AlN(10-10) slab with each top Al terminated by a single NH2 and each top N by a single H, N atom (in C6H18N3Sn; bonded to 2 C and Sn; accepting an H bond from N) of the adsorbed product of the step N-H* + Sn(NMe2)4 → N-Sn(NMe2)3* + HNMe2, coverage 1.08 × 10¹⁴ cm⁻² by r2SCAN on r2SCAN+rVV10 geometries (remark: the product may have lower forms) → Bader charge of N (ground state) -1.25 e, Bader charge of N (with the core hole, counting its charge) -1.18 e, adsorbate's gain of Bader electrons with the core hole (which overstates the charge transfer) 0.19
β-Si3N4(10-10) surface with 4.5 NH2 and 4.5 NH groups per nm², surface N atom (bonded to 2 H and Si, and to Si of the adsorbate; donating an H bond to N; level with the adsorbate-free surface's top heavy atom; one of 2 alike) beside intact adsorbed SiCl4, coverage 0.76 × 10¹⁴ cm⁻² by r2SCAN on r2SCAN+rVV10 geometries → Bader charge of N (ground state) -1.76 e, Bader charge of N (with the core hole, counting its charge) -1.58 e, range of the initial-state N 1s shifts over the like atoms (highest less lowest) 0.18 eV
wurtzite GaN [P63mc], Cd on Ga's site next to F on N's site, charge -1 by r2SCAN → Bader charge of N (one atom 3.1 Å from the defect's centre) -1.58 e, Bader charge of Ga (one atom 3.1 Å from the defect's centre) 1.62 e, Bader charge of Ga (one atom 3.2 Å from the defect's centre) 1.61 e, Bader charge of Ga (one atom 3.4 Å from the defect's centre) 1.62 e, Bader charge of N (one atom 3.5 Å from the defect's centre) -1.61 e, Bader charge of Ga (one atom 3.5 Å from the defect's centre) 1.63 e